1. Sc₂SbNSe₃ (space group #164): diffusion Monte Carlo on cohesion (with LDA's fixed nodes) DMC cohesive energy 4.39 eV/atom
2. WFeSi2 (space group P4/nmm): r²SCAN largest atom-resolved magnetic moment 2.14 μB, magnetisation μ_0M 0.00 T, magnitude of the spin polarisation P at the Fermi energy 0.00 %, magnetic energy difference ΔE = E_other − E_FM (lowest-energy other order) -15 meV per magnetic atom
3. Sr₅O₃ (space group #129): PET-OMat, harmonic, on a structure that the potential relaxed and DFT didn't lowest Γ-point optical phonon frequency from a machine-learned potential (negative if imaginary) 8 cm^-1, maximum phonon frequency at Γ from a machine-learned interatomic potential (no NAC) 405 cm^-1, lowest cell-doubling zone-boundary phonon frequency (MLIP, imaginary modes shown as negative) -12 cm^-1, largest imaginary phonon frequency from a machine-learning potential (given as negative, 0 if none) -12 cm^-1, phonon ω_max (MLIP) 416 cm^-1
4. Ga₅Rh₂Co₂Li₂ (space group #59): r²SCAN ρ 7.96 g/cc, ΔE vs. competing phases 7 meV/atom, cohesive energy per atom 3.87 eV/atom, total density of states (TDOS) at E_F 0.35 per eV per atom
5. ScPmSiO₅ (space group #129): r²SCAN cell volume per atom 11.0 Å^3/atom
6. Mo₃VMgN₆(0001) surface (space group #188): PBEsol WF 3.20 eV
7. La₇B (space group #10): r²SCAN formation enthalpy -0.10 eV/atom
8. Ca₄HfSi₄O₁₄·5H₂O (space group #1): HSE06 theoretical smallest valence-to-conduction band separation at the same k-point 5.72 eV